First-principles data

Q: What does r2SCAN give for a C(i) center in c-Si (ground-state configuration in each charge state)?
A: The minimum principal component of the elastic dipole tensor, charge state -1, Fermi level at the valence band maximum (positive for expansion) is -6.5 eV, the middle eigenvalue of the elastic dipole tensor, charge state -1, EF at the valence band maximum (positive for lattice expansion) is 2.3 eV and the highest elastic dipole principal value for the defect with charge -1, Fermi level at the top of the valence band (expansion positive) is 15.0 eV.

Q: What does HSE06 give for a Cu(i) center in monoclinic ZrO2 [P2_1/c] (in the lowest-energy configuration along its migration path) (remark: a rival form or path lies close; the supercell may bias an open shell's anisotropy; not checked against measurements)?
A: The minimum principal component of the elastic dipole tensor, charge state +2, Fermi level at the valence band maximum (positive for expansion) is 1.8 eV, the middle eigenvalue of the elastic dipole tensor, charge state +2, EF at the valence band maximum (positive for lattice expansion) is 9.9 eV and the highest elastic dipole principal value for the defect with charge +2, Fermi level at the top of the valence band (expansion positive) is 14.3 eV.

Q: What does r2SCAN give for a V(O) center in InGaZnO4 [P2/m] (cation-ordered supercell, global-minimum configuration found per charge state) (remark: not checked against measurements)?
A: The lowest eigenvalue of the elastic dipole tensor in charge state 0 (positive for lattice expansion) is -8.6 eV, the intermediate eigenvalue of the elastic dipole tensor in charge state 0 (positive for lattice expansion) is -8.5 eV and the elastic dipole tensor, max. principal value (q = 0, > 0 for expansion) is -2.2 eV.

Task: estimate the HSE06 result for a V(O) center in monoclinic Ga2O3 (ground-state configuration in each charge state) (remark: not checked against measurements).
Answer: lowest eigenvalue of the elastic dipole tensor in charge state 0 (positive for lattice expansion) -9.9 eV, intermediate eigenvalue of the elastic dipole tensor in charge state 0 (positive for lattice expansion) -1.3 eV and elastic dipole tensor, max. principal value (q = 0, > 0 for expansion) 1.1 eV

Task: estimate the r2SCAN result for a vacancy of O in θ-Al2O3 [C2/m] (in its lowest form at each charge) (remark: not checked against measurements).
Answer: lowest eigenvalue of the elastic dipole tensor in charge state 0 (positive for lattice expansion) -5.8 eV, intermediate eigenvalue of the elastic dipole tensor in charge state 0 (positive for lattice expansion) -1.2 eV and elastic dipole tensor, max. principal value (q = 0, > 0 for expansion) -0.4 eV

Task: estimate the r2SCAN result for a Cu(i) center in ferroelectric orthorhombic HfO2 (in the lowest-energy configuration along its migration path) (remark: not checked against measurements).
Answer: minimum principal component of the elastic dipole tensor, charge state +1, Fermi level at the valence band maximum (positive for expansion) 10.1 eV, middle eigenvalue of the elastic dipole tensor, charge state +1, EF at the valence band maximum (positive for lattice expansion) 10.8 eV and highest elastic dipole principal value for the defect with charge +1, Fermi level at the top of the valence band (expansion positive) 16.2 eV

Q: What does PBEsol give for a Mg(i) center in hafnon (HfSiO4) (in the lowest-energy configuration along its migration path) (remark: not checked against measurements)?
A: The minimum principal component of the elastic dipole tensor, charge state +2, Fermi level at the valence band maximum (positive for expansion) is 6.1 eV, the middle eigenvalue of the elastic dipole tensor, charge state +2, EF at the valence band maximum (positive for lattice expansion) is 9.7 eV and the highest elastic dipole principal value for the defect with charge +2, Fermi level at the top of the valence band (expansion positive) is 17.6 eV.

Q: What does r2SCAN give for a Li(i) center in low quartz (SiO2) (in the lowest-energy configuration along its migration path) (remark: not checked against measurements)?
A: The minimum principal component of the elastic dipole tensor, charge state +1, Fermi level at the valence band maximum (positive for expansion) is 0.1 eV, the middle eigenvalue of the elastic dipole tensor, charge state +1, EF at the valence band maximum (positive for lattice expansion) is 0.9 eV and the highest elastic dipole principal value for the defect with charge +1, Fermi level at the top of the valence band (expansion positive) is 2.2 eV.

Q: What does PBEsol give for interstitial B in wurtzite AlN [P63mc] (in the lowest form on its migration path) (remark: not checked against measurements)?
A: The minimum principal component of the elastic dipole tensor, charge state +3, Fermi level at the valence band maximum (positive for expansion) is -0.8 eV, the middle eigenvalue of the elastic dipole tensor, charge state +3, EF at the valence band maximum (positive for lattice expansion) is -0.8 eV and the highest elastic dipole principal value for the defect with charge +3, Fermi level at the top of the valence band (expansion positive) is 31.5 eV.

Task: estimate the HSE06 result for a vacancy of Be next to a vacancy of O in wurtzite BeO [P63mc] (in its lowest form at each charge) (remark: not checked against measurements).
Answer: minimum principal component of the elastic dipole tensor, charge state -1, Fermi level at the valence band maximum (positive for expansion) -0.2 eV, middle eigenvalue of the elastic dipole tensor, charge state -1, EF at the valence band maximum (positive for lattice expansion) 6.1 eV and highest elastic dipole principal value for the defect with charge -1, Fermi level at the top of the valence band (expansion positive) 6.4 eV

Task: estimate the DD-r²SCAN result for an Ir(i) center in 4H-SiC [P6_3mc] (ground-state configuration in each charge state) (remark: not checked against measurements).
Answer: minimum principal component of the elastic dipole tensor, charge state -1, Fermi level at the valence band maximum (positive for expansion) 20.9 eV, middle eigenvalue of the elastic dipole tensor, charge state -1, EF at the valence band maximum (positive for lattice expansion) 26.7 eV and highest elastic dipole principal value for the defect with charge -1, Fermi level at the top of the valence band (expansion positive) 40.9 eV

Q: What does r2SCAN give for interstitial Ir in beta-Si3N4 [P63/m] (in its lowest form at each charge) (remark: the supercell may bias an open shell's anisotropy; not checked against measurements)?
A: The minimum principal component of the elastic dipole tensor, charge state +1, Fermi level at the valence band maximum (positive for expansion) is 5.0 eV, the middle eigenvalue of the elastic dipole tensor, charge state +1, EF at the valence band maximum (positive for lattice expansion) is 5.0 eV and the highest elastic dipole principal value for the defect with charge +1, Fermi level at the top of the valence band (expansion positive) is 6.6 eV.